Simulation summary

At the VASP (RPBE) level, Os(0001) at 250 °C and 100 Pa (remark: counted from water less hydrogen) shows an energy of O(ads) of 0.07 eV.
At the RPBE level, Cu/Ru(0001), 230 °C, 3 Pa (remark: counted from water less hydrogen) shows an energy of O(ads) of 0.75 eV.